* Rh atom inserted into amorphous TeO$_{2}$, net charge +1, Fermi energy at midgap, cell average over ground-state sites: r2SCAN (remark: not checked against measurements; a learned potential made the glass) insertion energy relative to bulk Rh 0.94 eV, dissolution energy with respect to a free Rh atom -4.47 eV
* bond scission of adsorbed Ir(CH$_{2}$CHCH$_{2}$)(CO)$_{3}$ that gives Ir(CH$_{2}$CHCH)(CO)$_{3}$* and H* on iridium (100): r²SCAN+rVV10//rev-vdW-DF2 (remark: the same calculation in rev-vdW-DF2 missed its lab check; it probably has a faster way to split) transition-state energy relative to the adsorbed reactant 0.44 eV, saddle-point energy with respect to the gaseous reactant -5.34 eV
* hexagonal lanthanum(III) oxide [P$\bar{3}$m1], Hf$_\text{La}$-V$_\text{O}$ pair, minimum-energy configuration at every charge state: r2SCAN (remark: not checked against measurements) V$_{rel}$ (q = +2, E$_{F}$ = VBM) -7.8 Å3, relaxation volume at charge +2, Fermi level at the bottom of the conduction band -7.2 Å3
* intermediate of the gas-phase protolysis Ru(CH2CHCH2)2(cod) + HCl → Ru(CH2CHCH2)(cod)Cl + CH3CHCH2, singlet, whose only reacting bonds are the old Ru-C and the new H-C; cod: 1,5-cyclooctadiene: ωB97X-D3(BJ) ΔS with respect to the free reactants at 298 K and 1 bar -133.1 J/(mol K), length of the additional Ru-H bond between the two reactants 1.92 Å, Mayer bond order of the extra ruthenium–hydrogen bond connecting the two reactant fragments 0.21, total Hirshfeld charge of the reactant 1 fragment 0.55 e
* otherwise H-terminated Si(110), reaction I* + H* → HI(g) (recombinative desorption) at two bonded surface atoms (Si-I and Ge-H), computational cell spanning 1.25 nm^2: HSE06-D3(BJ)//r²SCAN+rVV10 (remark: r2SCAN+rVV10 missed its lab check on barriers; the saddle may be that of another motion) reaction barrier 2.52 eV, ΔE‡_rev (adsorbed products → TS) 0.06 eV, overall energy barrier including desorption (largest rise from any state to a subsequent one) 2.85 eV
* α-quartz germanium oxide, Hf$_\text{Ge}$-H$_\text{i}$ pair, charge +1, C1 symmetry, local vibrational mode: the 2nd highest of 3, a bend or wag of H across its bond to O: RPBE at r²SCAN's lattice harm. freq. 1254 cm^-1
* clean rhenium (0001) surface, ordered monolayer of the thiol C8H18S (R-SH → RS* + ½ H2, R = octyl), molecules packed at 5.08 per nm², 1 to a cell: optB88-vdW on rev-vdW-DF2 geometries (remark: not checked against measurements) grafting energy per molecule from the vapour onto the ungrafted surface (favourable when negative) -2.69 eV
* O* on Ru(10$\bar{1}$1), most favorable site, 1.5 O atoms nm⁻²: rev-vdW-DF2 maximum displacement of the host atoms 0.06 Å, elastic energy of the host crystal 0.10 eV
* cubic indium sesquioxide, Ru$_\text{In}$, charge +1, spin 1, on the In site with 6 O at a mean 2.18 Å, about Ci symmetry, nucleus: In with 6 O at 2.12 to 2.29 Å, 3.34 Å from the atom with the most spin, mean of 2 alike: r²SCAN on HSE06 geometries (remark: the sign means little, as η is near 1) quadrupolar coupling constant C$_{Q}$ of ¹¹⁵In -127 MHz
* a-Si$_{3}$N$_{4}$ surface at coverages of 4.3 nm⁻² for NH$_{2}$ and 4.3 nm⁻² for NH, etch step (*N)SiF3 + HF(g) → *NH + SiF4(g) (HF breaking the last Si-N back bond, with a neighbouring group of the surface as the proton's relay; once the site has reacted with 2 HF), Si site with initial Si-F bond lengths of 1.58, 1.58 and 1.58 Å and Si-N of 1.67 Å, cleavage of the 1.67 Å bond, 1.16 nm² surface cell: transition-state theory on RPBE//r²SCAN+rVV10 (remark: r2SCAN+rVV10 missed its lab check on barriers; a higher saddle may lie on the way; its edge-sharing tetrahedra may be unusually reactive; one patch of a glass that a learned potential made; one site of one small amorphous model; the surface is metastable, as it has a lower form) base-10 logarithm of the reaction rate in s⁻¹ per unoccupied site, starting from the gaseous reactant at 1 Torr and 250 °C -16.0, base-10 logarithm of the reaction rate in s⁻¹ per unoccupied site, starting from the gaseous reactant at 1 Torr and 600 °C -8.5, log10 of the barrier-crossing rate constant in s⁻¹, from an intermediate, at 25 °C -26.8, log10 of the barrier-crossing rate constant in s⁻¹, from an intermediate, at 250 °C -9.6, log10 of the barrier-crossing rate constant in s⁻¹, from an intermediate, at 600 °C -0.5
* reactant complex of the gas-phase silylation Ni(tmeda)Cl2 + SiH2Cl2 → Ni(SiHCl2)(tmeda)Cl + HCl, triplet; tmeda: tetramethylethylenediamine: r²SCAN-D4//ωB97X-D3(BJ) (remark: not checked against measurements) relative enthalpy at 298 K (vs. separated reactants) -19.8 kJ mol⁻¹
* α-cristobalite SiO2(101) with 4.9 single silanols per nm², O atom (in C4H12NO3Si; bonded to H and O; accepting an H bond from O, donating an H bond to O) of the adsorbed product of the step O-SiH2(NHtBu)* + O3 → O-SiH(NHtBu)(OOOH)* (earlier: SiH2(NHtBu)2 binds at O-H and loses NHtBu as tBuNH2), coverage 0.61 per nm²: r²SCAN ΔSCF on r²SCAN+rVV10 geometries (remark: not checked against measurements; the product may have lower forms; less sure, as electrons probably drifted into a level that the hole pulls down) O 1s core-electron binding energy shift (ΔCEBE) relative to O bound to O in an isolated O$_{3}$ molecule -2.29 eV, final-state relaxation contribution to the O 1s chemical shift referenced to O bonded to O in the free O$_{3}$ molecule -1.45 eV
* the reaction SiBr2Cl* → SiBrCl* + Br* on Si-terminated HfSi(210) (axes b < c < a): rev-vdW-DF2 Si-Br bond length in the transition state (breaking bond) 3.01 Å, imaginary frequency of the transition state (magnitude, rigid slab) 73 cm^-1, net QTAIM charge on the adsorbate in the transition state -0.89 e, ZPVE correction to the forward barrier height -0.01 eV
* Si substituting for C close to the interface between SiO$_{2}$ and 4H-SiC(11$\bar{2}$0), 4-fold Si-coordinated site in 4H-SiC, 0.5 Å away from interface 1: TASK (remark: one site in one model; the same calculation in HSE06 missed its lab check) E$_{t}$ − E$_{v}$ (+2/0), 4H-SiC 0.53 eV
* a-In–Ga–Zn–O with cation ratio In:Ga:Zn = 2:3:1, Ga atom (bonded to 4 O; to 5 O without the defect; 3.78 Å from the defect) at interstitial H (charge -1; as a hydroxyl; nearest metals Ga at 2.3 Å, Zn at 2.5 Å, In at 2.6 Å, Ga at 3.1 Å and In at 3.1 Å): r2SCAN (remark: not checked against measurements; a learned potential made the glass; metals trap two of the electrons, and in HSE06 such forms are almost never as stable as charge +1; includes a lasting rearrangement of the glass; without the cell's charged background, about 0.2 eV higher per unit of positive charge; with the core hole its sign may differ) initial-state Ga 1s core-level binding energy shift relative to the Ga average in the defect-free film 0.03 eV, ΔE$_{B}$(Ga 1s, initial state) with respect to the same site in the defect-free cell -0.06 eV
* 4H-SiC (P63mc) with S on 6.25% of the Si sites (3.0×10²¹ cm⁻³), periodic array of neutral dopants, site beside 4 C (quasi-cubic), at the undoped r2SCAN lattice, site symmetry m, no spin-orbit coupling: HSE06 on r²SCAN geometries (remark: not checked against measurements) doping-induced energy shift of the fourth-lowest CBM-derived level 0.228 eV, spectral weight of the fourth-lowest level into which the conduction band edge splits 13 %
* non-crystalline HfSiO$_{4}$, reaction Hf-O + CH3OH → Hf-OCH3 + H-O of one molecule with one Hf-O bond, lowest obtained in a survey of bonds of the same type: r²SCAN on r²SCAN+rVV10 geometries (remark: barely checked against measurements; a learned potential made the glass; probably about 0.2 eV too low, to judge by coupled cluster on molecules; the search is unsure in glasses with a metal) energy of the transition state with respect to the separated reactants (free molecule and glass) -0.22 eV
* diamond (carbon), Ge$_\text{C}$-C$_\text{i}$ pair, charge -2, atom: Ge with 5 C at 1.80 to 2.05 Å, part of the defect: PBEsol ΔSCF on r²SCAN geometries (remark: such values missed their lab check; one k-point can split like atoms by about 0.3 eV) ΔE$_{B}$(Ge 2p) relative to Ge_C (q = 0) -2.59 eV
* Si$_{3}$H$_{8}$/Si-terminated NbSi$_{2}$(10$\bar{1}$2) with an Br precoverage of 6.5 nm⁻², periodic surface cell of 1.53 square nanometres: r²SCAN+rVV10//rev-vdW-DF2 (remark: the same calculation in rev-vdW-DF2 missed its lab check on clean surfaces; the surface itself rearranges; an adsorbed state may be short-lived) adsorption energy ΔE$_{ads}$ (exothermic negative) -0.43 eV
* Ruddlesden-Popper Sr5Ti4O13 with 1 La for Sr and 1 Al for Ti in 2 formula units, lowest arrangement found, stress-free, space group C2, the ideal Ruddlesden-Popper cell's axes a ≤ b: r²SCAN+rVV10 (remark: not checked against measurements; functionals disagree on whether it's polar; includes local shifts around the defects) mean Ti polar displacement along the a axis 0.000 Å, average polar shift of Ti in the b direction 0.000 Å, average polar shift of Ti in the c direction 0.004 Å
* gallium(III) arsenide (GaAs), Cu$_\text{Ga}$, overall spin moment 2 μB when the defect charge is 0, 1 μB when it is -1: DD-r²SCAN (remark: such values missed their lab check) ΔE$_{rel}$ at q = 0, initial geometry q = -1 0.06 eV, S (q = 0, from the q = -1 geometry) 4.0, effective vibrational energy ħΩ of the charge 0 state along the 0/-1 configuration coordinate 13 meV, ΔE$_{rel}$ at q = -1, initial geometry q = 0 0.07 eV, S (q = -1, from the q = 0 geometry) 4.5, effective vibrational energy ħΩ of the charge -1 state along the 0/-1 configuration coordinate 14 meV
* HfO$_{2}$ (Pca2₁) doped with Sn at 6.25% of the cation sublattice, (001) film, ε$_{xx}$ = ε$_{yy}$ = +2%, single SQS cell (Hf$_{30}$Sn$_{2}$O$_{64}$), lowest unconstrained switching pathway found, 32 f.u. switched: r²SCAN+rVV10 (remark: not checked against measurements; the path passes a structure below both polar states; its saddle is one of uniform reversal) barrier height for polarization switching 10.4 meV per formula unit
* GaSb (F-43m) with Sn on 3.12% of the Ga sites (5.5×10²⁰ cm⁻³), periodic array of neutral dopants, at the undoped r2SCAN+rVV10 lattice, no spin-orbit coupling: TASK on r²SCAN geometries (remark: not checked against measurements) doping-induced valence band edge shift (aligned at the host cores) -0.035 eV, valence-band-edge spectral weight after doping 100 %, percentage contribution of tin to the valence band maximum (VBM) 0.8 %, ΔE$_{C}$ on doping (host-core aligned) -0.050 eV, conduction-band-edge spectral weight after doping 99 %, tin character of the conduction band edge 6.0 %
* amorphous InGaZnO$_{4}$ with a surface OH density of 6.9 nm⁻², C atom (in a molecule with no bond to the surface; bonded to O and Co; one of 2 alike) of intact adsorbed CoCp(CO)2, surface coverage 0.86 nm⁻²: PBEsol ΔSCF on r²SCAN+rVV10 geometries (remark: its lab check passed, but had no case like this; one small patch, and a learned potential made the glass; the surface is metastable, as it has a lower form; less sure, as electrons probably drifted into a level that the hole pulls down) C 1s BE (vs. E$_{vac}$ of the adsorbate-free surface, one-point calibration to experiment) 292.42 eV